Computed values

crystal & symmetry & system & measured & method & result \\
\hline
AlRu$_2$Ta$_3$ & P4/mmm & - & - & LDA & electronic density of states near the Fermi level (within about 0.2 eV) 0.701 states/eV per atom \\
TiHfCAs & P3m1 & - & - & LDA & electronic density of states near the Fermi level (within about 0.2 eV) 0.746 states/eV per atom; ⟨v$_F$⟩ 2.617 10⁵ m/s \\
AlB2-type B$_2$Y & P6/mmm & - & - & r²SCAN & electronic density of states near the Fermi level (within about 0.2 eV) 0.285 states/eV per atom; ⟨v$_F$⟩ 6.529 10⁵ m/s \\
Cu$_3$Pd$_3$Sn$_2$ & P-6m2 & - & - & PBEsol & electronic density of states near the Fermi level (within about 0.2 eV) 0.408 states/eV per atom; G$_{VRH}$ 47.19 GPa; Young's modulus E in the Hill approximation 128.3 GPa; elastic tensor component C$_{11}$ 200.3 GPa; elastic tensor component C$_{12}$ 122.6 GPa; elastic tensor component C$_{13}$ 118.3 GPa \\
hcp Ag & - & +2% uniaxial strain parallel to [1-100] & unstrained Ag (phase not stated): plasma energy = 9.01 eV (Drude fit to measurements, epsilon infinity taken as 1) & revPBE & electronic density of states near the Fermi level (within about 0.2 eV) 0.289 states/eV per atom; ⟨v$_F$⟩ 13.38 10⁵ m/s; unscreened plasma energy averaged over polarisation directions 8.918 eV; ρ × λ (directional average) 8.718 10⁻¹⁶ Ω m²; uniaxial tensile stress (negative in compression) 1.766 GPa \\
hcp Zn & P63/mmc & - & - & PBEsol & electronic density of states near the Fermi level (within about 0.2 eV) 0.195 states/eV per atom \\
LiHg & Pm-3m & on the lattice of LiAg & - & LDA & electronic density of states near the Fermi level (within about 0.2 eV) 0.250 states/eV per atom; ⟨v$_F$⟩ 13.58 10⁵ m/s \\
Ag$_2$GeZn & F-43m & at the lattice parameters of Li$_2$ZnGe & - & LDA (VWN) & electronic density of states near the Fermi level (within about 0.2 eV) 0.401 states/eV per atom; ⟨v$_F$⟩ 7.334 10⁵ m/s \\